First-principles data

Within RPBE on r2SCAN geometries, the recoil ejection of Mo from the surface of initially clean Mo(100) with 10.1 S atoms added per nm² (kick along the outward normal to the Mo atom, which has 9 Mo-Mo and 4 Mo-S bonds to the surface and lies 1.56 Å below the highest atom, 0.79 nm² cell at 0 K) (remark: the same calculation in r2SCAN missed its lab check on differences between elements' cohesive energies) is found to have an E_removal (neutral Mo to infinite separation, unrelaxed) of 6.96 eV.

the Sb monomer at an A step (square microfacet) on Al(111) was studied in RPBE (remark: not checked against measurements), where its adatom adsorption energy at the lower step edge, referenced to the isolated atom (negative if bound) equals -3.007 eV.

The band of the Hf-O stretch of O bonded to Hf and three La (mixed with the La-O stretch of O bonded to Hf and three La; Hf-O stretch of O bonded to Hf and two La; one mode per cell) at the reacting site after the step HfCl4 → HfCl3* + Cl* on clean h-La2O3(0001) surface (1.2 nm² cell) was studied in r2SCAN+rVV10 (remark: other bonds also changed, which the equation doesn't show; the product may have lower forms), where its average interatomic distance in the bonds that stretch equals 1.996 Å, its Cartesian force constant of the bonded pair projected onto the bond axis equals 13.0 eV/Å² and its share of the assigned vibration in the band equals 44 %.

the gas-phase conversion of VCl4 to V(NH2NH)Cl3 via protonolysis by N2H4 with release of HCl was studied in transition-state theory with Eckart tunneling on ωB97M-V//ωB97X-D3(BJ) (remark: this method missed its lab check on rates; overstated, as the saddle lies below the reactants), where its common logarithm of the high-pressure limiting rate coefficient in cm³ molecule⁻¹ s⁻¹ at 100 °C equals -11.6, its common logarithm of the high-pressure limiting rate coefficient in cm³ molecule⁻¹ s⁻¹ at 200 °C equals -12.2, its common logarithm of the high-pressure limiting rate coefficient in cm³ molecule⁻¹ s⁻¹ at 300 °C equals -12.5 and its common logarithm of the high-pressure limiting rate coefficient in cm³ molecule⁻¹ s⁻¹ at 400 °C equals -12.8.

Within r2SCAN+rVV10, the band of the bend of OH bonded to two Al (the highest in wavenumber of 4 such; one mode per cell) at the reacting site after the step O-H* + MoCl5 → O-MoCl4* + HCl on α-Al2O3(0001) (hydroxylated, bridging OH: 15.3 nm⁻²) (1.4 nm² cell) (remark: not checked against measurements; the product may have lower forms) is found to have an infrared intensity I⊥ (per cell, field perpendicular to the surface plane) of 0.8 km/mol.

Within PBEsol, a single Co adatom on Cu(111) under 3% of biaxial compression (remark: the same calculation in r2SCAN+rVV10 missed its lab check on metal adatoms) is found to have an adsorption energy relative to the free atom (negative = bound) of -3.294 eV.

the wet-etch step in which aqueous F⁻ breaks the Ge-Si bond of the SiGe cluster model Ge(SiH3)(OH)F-SiH3 (3 further explicit waters, etchant at 1 mol/L, associative path) was studied in ωB97M-V/C-PCM//B3LYP-D4 (remark: this method missed its lab check; the change with temperature is unreliable; B3LYP-D4 and ωB97M-V disagree, so the saddle may be misplaced; ωB97M-V's barriers for Ge and SiGe are far above those from measured etch rates), where its log₁₀(k_TST/s⁻¹) per bond (80 °C, [etchant] = 1 M) equals -6.5.

Within r2SCAN, an In atom (bonded to 6 O; 3.56 Å from the defect) at an O vacancy holding two H (charge +2; as one H on metal and a hydroxyl; the missing O was bonded to 2 In and 2 Zn; nearest metals Zn at 1.9 Å, In at 2.1 Å, Zn at 2.6 Å, In at 3.0 Å and In at 3.6 Å) in amorphous indium-zinc oxide (1:1 In:Zn) (remark: such values missed their lab check, which had only other elements; a learned potential made the glass) is found to have a QCC C_Q for In-115 of -273 MHz and an EFG asymmetry parameter η of 0.55.